Calculated properties

MgNiP (space group P63/mmc); SevenNet-l3i5 (machine-learned potential); ΔE$_f$ -0.58 eV per atom
Hf$_4$CN (space group Cmmm); rSCAN (remark: doubtful: it includes the strain energy of another functional's geometry); ΔE$_f$ -1.11 eV per atom
TiMo (space group Amm2); HSE06; ΔE$_f$ -0.05 eV per atom
Pt$_3$Si (space group Pm-3m); MACE-MPA-0 (machine-learned potential); ΔE$_f$ -0.34 eV per atom; vs measured: Pt3Si (phase not stated): formation enthalpy -210.9 kJ/mol, or -0.5464 eV/atom
Al$_2$InSe$_2$S$_2$ (space group Cm); r2SCAN+D3(BJ); ΔE$_f$ -0.84 eV per atom
Ga$_5$AgS$_8$ (space group F-43m); LDA; ΔE$_f$ -0.69 eV per atom
W$_2$RuNi (space group Pmm2); SevenNet-l3i5 (machine-learned potential); ΔE$_f$ 0.03 eV per atom
Rb$_3$AuCl$_2$ (space group I4/mmm); PET-OMat-S (machine-learned potential); ΔE$_f$ -1.47 eV per atom
CoRh$_2$Au (space group I-4m2); rMS-RPBEl (remark: doubtful: it includes the strain energy of another functional's geometry); ΔE$_f$ 0.17 eV per atom
TiTa$_2$CN$_2$ (space group P3m1); PBEsol; ΔE$_f$ -1.02 eV per atom
LiZnPtSn (space group F-43m); r²SCAN; ΔE$_f$ -0.52 eV per atom
Zr$_2$OS (space group P6$_3$/mmc); r²SCAN; ΔE$_f$ -2.08 eV per atom